Calculations on Na₃PaF₇ (Cm, No. 8) with r2SCAN meta-GGA yield an E_VBM − E_VBM(opposite spin) of 5.34 eV and a fully spin-polarised energy range at the bottom of the conduction band of 0.13 eV.
Calculations on VNi₂Pt₂ (C2/m, No. 12) with r2SCAN meta-GGA yield a ⟨q_Bader⟩(V) of 1.33 e, a ⟨q_Bader⟩(Ni) of 0.06 e and a ⟨q_Bader⟩(Pt) of -0.72 e.
With r2SCAN meta-GGA, we obtain for SrRhAgP (P4/nmm, No. 129) an Im ε_inter at ħω = 0.5 eV of 43, an Im ε_inter at ħω = 0.75 eV of 42, an Im ε_inter at ħω = 1 eV of 29, an Im ε_inter at ħω = 1.25 eV of 25, an Im ε_inter at ħω = 1.5 eV of 17 and an Im ε_inter at ħω = 2 eV of 7.4.
With r2SCAN+rVV10, we obtain for Ba₂Ca₂BiPO (I4mm, No. 107) a hydrostatic pressure coefficient of the energy gap of -60.0 meV/GPa, a theoretical derivative of the band gap with respect to ln V of 2.77 eV, a theoretical V(∂E_g^dir/∂V) of 2.77 eV and a B of 46.2 GPa.
Calculations on Zr₄TiGa₃ (Pmm2, No. 25) with r2SCAN meta-GGA yield a plasma frequency of 2.97 eV, a root-mean-square Fermi velocity of 2.85 ×10⁵ m/s, a ρλ of 16.9 ×10⁻¹⁶ Ω m², a lowest Drude plasma frequency of 1.73 eV, a highest plasma frequency ω_p in any direction of 3.66 eV and a product of resistivity and electron mean free path along the most favourable axis of 11.6 ×10⁻¹⁶ Ω m².
With r2SCAN meta-GGA, we obtain for HfNb₃C₂As₂ (P3m1, No. 156) a CIELAB lightness of 77, an a* of 3, a CIE 1976 b* coordinate of 5 and a metric chroma C*_ab of 6.
With r2SCAN+U, we obtain for BaCo2(PO4)2·H2O (C2) a net magnetic moment μ of 0.0 μ_B/atom.
With r2SCAN meta-GGA, we obtain for Nb2Ir9Cu (P4/mmm) a per-atom electron population of the occupied Nb(4d) states of 4.1, an E_F-referenced center of mass of the occupied Nb 4d partial DOS of -3.63 eV, a per-atom electron population of the occupied Ir(5d) states of 7.9, an E_F-referenced center of mass of the occupied Ir 5d partial DOS of -3.41 eV, a per-atom electron population of the occupied Cu(3d) states of 9.7 and an E_F-referenced center of mass of the occupied Cu 3d partial DOS of -2.84 eV.
With r2SCAN meta-GGA, we obtain for Ca₃Ir₄Si₄ (Immm, No. 71) a density of states at the Fermi level of 0.36 per eV per atom.
Calculations on YTiIr₂Al (I4̄m2, No. 119) with r2SCAN meta-GGA yield a principal EFG component V_zz at the Al site of 0.36 ×10²¹ V/m², an EFG asymmetry parameter η at the Al site of 0.00, an Al quadrupolar coupling constant C_Q (absolute value) of 1.28 MHz and a maximum aluminum nuclear quadrupole resonance (NQR) frequency of 0.383 MHz.
Calculations on Sc₅ZnIn₄ (P4/mmm, No. 123) with r2SCAN meta-GGA yield a theoretical E_g of 0.0 eV.
Calculations on perovskite CaZrS3 (Pnma) with HSE06 hybrid DFT yield a theoretical E_g of 2.0 eV.
With r2SCAN meta-GGA, we obtain for SbP₂O₆F (C2/c, No. 15) a ⟨q_Bader⟩(Sb) of 2.24 e, a ⟨q_Bader⟩(P) of 3.88 e, a ⟨q_Bader⟩(O) of -1.54 e and a ⟨q_Bader⟩(F) of -0.77 e.
Calculations on Ca₃HfZr₂As₆ (C2/m, No. 12) with r2SCAN meta-GGA yield a shear modulus μ of 52.4 GPa, an E of 128 GPa, a Poisson's ratio σ of 0.22, a mass density of 5.60 g/cc, a B of 77.3 GPa and a universal anisotropy index A^U of 0.59.
Calculations on C₁₀H₅F₃N₄S (P1̄, No. 2) with r2SCAN+rVV10 yield a per-atom electron population of the occupied S(3p) states of 3.8, a S 3p-band center vs. VBM (occupied states) of -2.57 eV, a per-atom electron population of the occupied F(2p) states of 5.1 and a F 2p-band center vs. VBM (occupied states) of -6.73 eV.
With r2SCAN meta-GGA, we obtain for Sc2Au2Zn15 (R-3m) a R(450 nm) of 57 %, a R(550 nm) of 54 %, a R(633 nm) of 55 % and a R(650 nm) of 55 %.